Calculated properties

Crystal & Case & Functional & Remark & E − E_Pca2_1 [meV per formula unit] \\
\hline
t-ZrO2:K (P42/nmc) with 6.25% K on the cation sublattice and 4.69% charge-compensating V_O on the O sublattice & cell and ions relaxed to zero stress, single Zr30K2O61 SQS cell & PBEsol & the same calculation in r2SCAN+rVV10 missed its lab check; a more distorted form of the stress-free polar phase is lower; the tetragonal cell is distorted, and is tetragonal only on average; nearer to cubic than to tetragonal & -59.7 \\
monoclinic (P21/c) Hf0.25Zr0.75O2 with Y on 12.5% of the cation sites and compensating vacancies on 3.12% of the O sites & stress-free, one quasi-random Zr21Hf7Y4O62 cell & HSE06 on r²SCAN+rVV10 geometries & not checked against measurements; a more distorted form of the stress-free polar phase is lower & -59.2 \\
Si:Hf0.25Zr0.75O2 in the antipolar Pbca phase, 6.25 cation% Si & cell and ions relaxed to zero stress, single Zr23Hf7Si2O64 SQS cell & LDA & not checked against measurements; a more distorted form of the stress-free polar phase is lower & 14.1 \\
antipolar orthorhombic (Pbca) HfO2 with Mg on 3.12% of the cation sites and Mo on 3.12% of the cation sites & stress-free, one quasi-random Hf30MgMoO64 cell & PBEsol & not checked against measurements & -16.5 \\
t-Hf0.75Zr0.25O2:Mg (P42/nmc) with 3.12% Mg on the cation sublattice and 1.56% charge-compensating V_O on the O sublattice & cell and ions relaxed to zero stress, single Hf23Zr8MgO63 SQS cell & HSE06 on r²SCAN+rVV10 geometries & the same calculation in r2SCAN+rVV10 missed its lab check & 47.6 \\
tetragonal P42/nmc ZrO2 with Zn and Mo substituting 3.12% and 3.12% of the cations, respectively & cell and ions relaxed to zero stress, single Zr30ZnMoO64 SQS cell & r2SCAN & the same calculation in r2SCAN+rVV10 missed its lab check & 8.5 \\
non-polar orthorhombic (Pbcn) Hf0.75Zr0.25O2 with Ga on 6.25% of the cation sites and compensating vacancies on 1.56% of the O sites & stress-free, one quasi-random Hf23Zr7Ga2O63 cell & r²SCAN+rVV10 & not checked against measurements & 69.5 \\
scandium- and tungsten-codoped HfO2, space group Pbcn (No. 60), cation-site fractions 12.5% Sc and 6.25% W & cell and ions relaxed to zero stress, single Hf26Sc4W2O64 SQS cell & r2SCAN & not checked against measurements & -10.2 \\